amorphous Al2O3 with a surface fluorine density of 7.2 nm⁻², Cl atom (bonded to Si; one of 2 alike) of intact adsorbed SiHCl3, surface concentration Γ = 0.90 nm⁻²
functional: r²SCAN on r²SCAN+rVV10 geometries
remark: one small patch, and a learned potential made the glass; the surface is metastable, as it has a lower form; at best metastable, as a reacted form is lower
Bader charge of Cl (ground state): -0.71 e
Bader charge of Cl (with the core hole, counting its charge): 0.04 e
adsorbate's gain of Bader electrons with the core hole (which overstates the charge transfer): 0.06
range of the initial-state Cl 2p3/2 shifts over the like atoms (highest less lowest): 0.06 eV

a-HfO2 (6.7 OH/nm²), Cl atom (bonded to Sn; accepting an H bond from O; one of 3 alike) of intact adsorbed SnCl4, surface concentration Γ = 0.84 nm⁻²
functional: r²SCAN on r²SCAN+rVV10 geometries
remark: one small patch, and a learned potential made the glass
Bader charge of Cl (ground state): -0.61 e
Bader charge of Cl (with the core hole, counting its charge): 0.07 e
adsorbate's gain of Bader electrons with the core hole (which overstates the charge transfer): 0.15
range of the initial-state Cl 2p3/2 shifts over the like atoms (highest less lowest): 0.16 eV